Computed values

Within HISS, N_O in a-InGaZnO₄ (O site with Ga–O = 1.82 Å and In–O = 2.10, 2.11 Å before defect formation, E_F = E_CBM, chemical potentials from ½N₂ and ½O₂) (remark: a learned potential made the glass; not checked against measurements, and a related check on crystals missed; a single hole may be bound too weakly; one site in one model) is found to have a defect formation energy E^f[X^q] for q = 0 of 4.58 eV.
Zn(C2H5) adsorbed on Ru(0001) was studied in r2SCAN+rVV10//rev-vdW-DF2 (remark: the same calculation in rev-vdW-DF2 missed its lab check), where its formation energy with Zn(s), CH₄(g) and H₂(g) as reference states equals 0.78 eV.
atomic H adsorbed on Mo(110) precovered with 11.6 C per nm² (1.12 nm² cell) was studied in RPBE//rev-vdW-DF2 (remark: the same calculation in rev-vdW-DF2 missed its lab check on clean surfaces; the surface itself rearranges; the layer has a lower arrangement that the search missed; the search may have missed a lower arrangement of the layer; may include a further rebuilding of the surface), where its E_f [reference species: H₂(g)] equals -0.49 eV and its adsorption energy relative to that on the clean surface (positive = destabilized) equals 0.09 eV.